Simulation summary

Formula & Space group & System & Theory & Remark & Result \\
\hline
Al$_4$PtRh$_3$(110) surface & P4/mmm & 6.2-Å-thick slab & r2SCAN+SOC & doubtful: it includes the strain energy of another functional's geometry & surface formation energy 1.89 J/m^2 \\
Li2CuRhO4 & P2/m & Al substituting for Cu, 1 in 4 & MACE-MPA-0 (machine-learned potential) & - & ΔE$_{sub}$ -6.02 eV \\
Ni$_4$CrZr & F$\bar{4}$3m & - & PBEsol+DMFT & not the ground state & largest long-lived d-shell local moment in the paramagnetic state 4.083 μB; maximum short-time (τ = 0) d-shell moment 4.208 μB \\
In$_3$Au$_2$IrY$_3$(10$\bar{1}$0) surface & P$\bar{6}$2m & 13.2-Å-thick slab & SevenNet-0 (machine-learned potential) & - & surface formation energy 0.81 J/m^2 \\